First-principles data

formula & symmetry & theory & result \\
\hline
monoclinic FeTaTe2 & Cm & r²SCAN+rVV10 & Fe–Ta nearest-neighbor distance 2.52 Å; Fe–Te nearest-neighbor distance 2.52 Å \\
tetragonal MgGaBi2 & P4/mmm & r²SCAN+rVV10 & unscreened plasma energy of the conduction electrons 8.03 eV; minimum principal-axis bare plasma energy ħω_p,min 7.58 eV; lowest plasmon frequency 13.22 eV; plasmonic quality factor −ε1/ε2 at 633 nm 0.48; solar absorptance αs (opaque) 25 %; VLT (10 nm film) 17 % \\
monoclinic sodium orthoborate & P21/c & r²SCAN & elastic constant C11 128 GPa; elastic constant C12 36.8 GPa; elastic constant C13 32.4 GPa; elastic constant C22 87.7 GPa; elastic constant C23 44.2 GPa; elastic constant C33 79.5 GPa \\
triclinic C5H7BrO2Pd & P-1 & r²SCAN+rVV10 & elastic constant C44 7.1 GPa; elastic constant C55 7.4 GPa; elastic constant C66 11.5 GPa; elastic constant C14 -1.1 GPa; elastic constant C15 -1.4 GPa; elastic constant C16 1.9 GPa \\
rhombohedral PuGeF6 & R-3m & r²SCAN+U & highest spin moment in any atom-centred sphere 3.56 μB \\
tetragonal Ga2GePo & I-42d & r²SCAN+rVV10 & intensity reflection coefficient at 450 nm 41 %; intensity reflection coefficient at 550 nm 42 %; intensity reflection coefficient at 633 nm 45 %; intensity reflection coefficient at 650 nm 46 % \\
orthorhombic CoInAl4 & Pmma & r²SCAN & B0 97 GPa \\
rhombohedral Ca4ZnTa3N8 & R-3m & r²SCAN & Fermi-level DOS projected onto Ca 3d orbitals (per eV per Ca atom) 0.13; Fermi-level DOS projected onto Zn 3d orbitals (per eV per Zn atom) 0.004; Fermi-level DOS projected onto Ta 5d orbitals (per eV per Ta atom) 0.36; Fermi-level DOS projected onto N 2p orbitals (per eV per N atom) 0.055 \\
monoclinic Mg6Pt5Zn & P2/m & r²SCAN & mean net atomic charge of Mg from Bader analysis 1.61 e; mean net atomic charge of Pt from Bader analysis -1.86 e; mean net atomic charge of Zn from Bader analysis -0.36 e \\
tetragonal Nb2Ir2GaSb & I-42d & r²SCAN & splitting of the top two valence bands 0.00 eV \\
orthorhombic Sr2MnSnSe5 & Cmc21 & r²SCAN+rVV10 & hull distance 43 meV atom⁻¹; cohesive energy (E_coh) 4.08 eV atom⁻¹; crystallographic density Dx 5.17 g cm⁻³; E_form (SOC) -1.371 eV atom⁻¹ \\
K3Fe2O4 & Fdd2 & r²SCAN+U & magnetic polarization J 0.081 T \\
hexagonal Mg6RhIn2 & P-62m & r²SCAN & mean Mg Bader volume 7.8 Å³; mean Rh Bader volume 48.1 Å³; mean In Bader volume 45.4 Å³ \\
tetragonal EuPd2Sn2 & P4/nmm & r²SCAN & relative change in magnetic moment per unit volumetric strain, (dM/M)/(dV/V) 0.02; bulk modulus −V(∂P/∂V) 84.3 GPa \\
orthorhombic Hf2AsPS2 & Imm2 & r²SCAN & interband part of Im ε(ω) at a photon energy of 0.5 eV 20; interband part of Im ε(ω) at a photon energy of 0.75 eV 9.1; interband part of Im ε(ω) at a photon energy of 1 eV 7.4; interband part of Im ε(ω) at a photon energy of 1.25 eV 6.4; interband part of Im ε(ω) at a photon energy of 1.5 eV 5.7; interband part of Im ε(ω) at a photon energy of 2 eV 7.0 \\
orthorhombic Cu2FeOCl2 & Cmc21 & r²SCAN+U & Fe–O nearest-neighbor distance 1.90 Å; Cu–O nearest-neighbor distance 1.95 Å; Cu–Cl nearest-neighbor distance 2.25 Å \\